Simulation summary

Bi2CaBaLi2 in P-3m1; GGA-PBEsol; volume 28.4 Å³ per atom
TlFrBr2 in R-3m; HSE; volume 45.0 Å³ per atom
Zn3HfIn2 in P4/mmm; mBEEF; volume 18.9 Å³ per atom
IrSc5 in C2/m; PET-MAD-S 1.6 (machine-learned potential); volume 22.0 Å³ per atom
GaSF in R3m; BEEF-vdW; volume 20.7 Å³ per atom
OsHI6 in C2/m, at 2 GPa; rVV10; volume 29.6 Å³ per atom
ZnAg2Ca2Sr in C2/m; r²SCAN+D3(BJ); volume 25.6 Å³ per atom
Rh3Ca2As in R-3m, -1% biaxial strain in the (0001) plane; GGA-PBEsol; volume 16.9 Å³ per atom